In<sub>3</sub>AlO (Pm-3m) by PBEsol -> volume 21 Å³ per atom
Y<sub>2</sub>CoNi (P4/mmm) by PBEsol -> density of states within about 0.2 eV of the Fermi level 0.622 states/eV per atom, mean Fermi velocity 4.452 10⁵ m/s, spin polarisation near the Fermi level -3.33 %, shear modulus (Hill average) 40.91 GPa, Young's modulus (Hill average) 107.2 GPa, elastic constant C11 158.9 GPa